DFT results

a-Ta₂O₅ slab with 4.7 surface OH per nm², reaction Ru(C6H6)(chd) → Ru(C6H6)* + chd (Ru(C6H6)(chd) = (benzene)(1,3-cyclohexadiene)ruthenium), 1.27 nm² surface unit cell
functional: rev-vdW-DF2//r2SCAN+rVV10
remark: r2SCAN+rVV10 missed its lab check on barriers; a lower path may exist; one patch of a glass that a learned potential made; the saddle may be that of another motion; the slab has a lower form
activation barrier relative to the adsorbed state: 2.39 eV
E_TS relative to the separated reactants: 1.32 eV

bare TiN(100), reaction Mo(NtBu)2(NMe2)2 → Mo(NtBu)2(NMe2)* + NMe2* (Mo(NtBu)2(NMe2)2 = bis(tert-butylimido)bis(dimethylamido)molybdenum) at a full inhibitor layer of 3-hexyne (bound by hexyne → C6H9* + ½ H2; 2.8 per nm²), 1.78 nm² cell
functional: r2SCAN+rVV10
remark: not checked against measurements; a product has no bond to the surface, and might desorb; other bonds change too; the inhibitors move aside, over an unknown barrier
energy of the adsorbed products relative to the separated reactants: 0.34 eV

bare NiAl(110) surface, surface Al atom (bonded to 6 Ni and 4 Al, and to N and Si of the adsorbate; level with the adsorbate-free surface's top heavy atom) beside reacted trisilylamine (split into H7NSi3 (on Al and Ni) and 2 × H (on Ni)), θ = 1.08 nm⁻²
functional: r2SCAN ΔSCF on r2SCAN+rVV10 geometries
remark: its lab check passed, but had no case like this; other products may be lower
Al 2p3/2 core-level shift with respect to the substrate line: 0.63 eV
Al 2p3/2 initial-state shift vs. the substrate line: 0.63 eV
screening component of the substrate-referenced aluminum 2p3/2 binding-energy shift: 0.00 eV

Mo₅As₄ (I4/m), crystal structure from r2SCAN
functional: r2SCAN + Boltzmann transport with a constant relaxation time
remark: this method missed its lab check on Hall coefficients for a constant mean free path; a component's sign depends on the scattering that is assumed; so anisotropic that a polycrystal's value can lie far from the mean
ordinary low-field Hall coefficient R_H for B ∥ a at 295 K (negative for electrons): -3.80 ×10⁻¹⁰ m³/C
ordinary part of the weak-field Hall coefficient at 295 K for H//c (R_H < 0 if electron-like): -0.835 ×10⁻¹⁰ m³/C
directionally averaged low-field Hall coefficient R_0 at T = 295 K: -2.81 ×10⁻¹⁰ m³/C

amorphous In-Ga-Zn oxide (In:Ga:Zn = 1:1:2), O atom (bonded to 2 In and 1 Zn; to 2 In, 1 Ga and 1 Zn without the defect; 3.92 Å from the defect) at interstitial H (charge -1; as a hydroxyl; nearest metals Ga at 2.3 Å, Zn at 2.4 Å, Zn at 2.5 Å, Zn at 2.5 Å and In at 3.1 Å)
functional: LAK on r2SCAN geometries
remark: such values missed their lab check; a learned potential made the glass; it may ionize in a larger cell; metals trap two of the electrons, and in HSE06 such forms are almost never as stable as charge +1
oxygen-17 quadrupolar coupling C_Q: 4.17 MHz

the aqueous equilibrium [SnF(H2O)3]⁺ ⇌ [SnF(OH)(H2O)2] + H⁺
functional: ωB97M-V/SMD//B3LYP-D4 with 12 explicit outer waters
remark: this method missed its lab check; the method's mean absolute error on like measurements is 1.6 log units
acid dissociation exponent at 25 °C: 5.7
ΔG°_rxn(25 °C): 32.4 kJ/mol

alpha-quartz SiO₂ (P3₂21), Br atom occupying an O lattice site, energetically preferred configuration in each charge state
functional: HSE06
remark: not checked against measurements
algebraically smallest eigenvalue of P_ij, the elastic dipole tensor, in the +1 charge state with E_F at the valence-band edge (positive if the crystal expands): 0.6 eV
intermediate principal value of the elastic dipole tensor (positive = expansive) for charge state +1, Fermi level at the VBM: 2.8 eV
elastic dipole tensor, max. principal value (q = +1, E_F at VBM, > 0 for expansion): 9.7 eV

rutile GeO2 (P42/mnm), F on O's site next to a vacancy of O, in the lowest form on its migration path
functional: r2SCAN
remark: the pair may not be bound; a rival form or path lies close; not checked against measurements
algebraically smallest eigenvalue of P_ij, the elastic dipole tensor, in the +3 charge state with E_F at the valence-band edge (positive if the crystal expands): -6.7 eV
intermediate principal value of the elastic dipole tensor (positive = expansive) for charge state +3, Fermi level at the VBM: 11.1 eV
elastic dipole tensor, max. principal value (q = +3, E_F at VBM, > 0 for expansion): 24.8 eV